[B2GP-PLYP-D3(BJ)//ωB97X-D3(BJ)] unimolecular decomposition of SiH₂I₂(g) to SiH₂I(g) and I(g) (remark: not checked against measurements): energy required to break the bond at T = 0 K = 3.04 eV
[ωB97M-V/SMD//B3LYP-D4] first transition state in the aqueous cleavage of the Ge-O bond of Ge(OH)3-OSiH3 (a cluster model of SiGe's oxide) by H3PO4, 3 further explicit waters, etchant at 1 mol/L, associative path; at this point: Ge-O forms: Wiberg bond index of the Ge–O bond to the leaving group = 0.73, IAO net charge q(Ge) of the central atom = 1.78 e, charge of the departing O atom in the intrinsic atomic orbital basis = -0.98 e, forming-bond Ge–O Wiberg index = 0.10
[HSE06-D3//r2SCAN+rVV10] atomic O adsorbed on fluorinated monoclinic ZrO2(001), with 7.5 bridging F per nm², coverage 0.93 per nm² (remark: not checked against measurements): E_ads (negative for stable adsorption) = -1.85 eV, E(adsorbate/surface) − E(surface) − ½E(O₂) = 0.86 eV
[ωB97X-D3(BJ)] gaseous CF3SH, name: trifluoromethanethiol: d(C-F) = 1.338 angstrom, C-S internuclear distance = 1.802 angstrom, S-H internuclear distance = 1.339 angstrom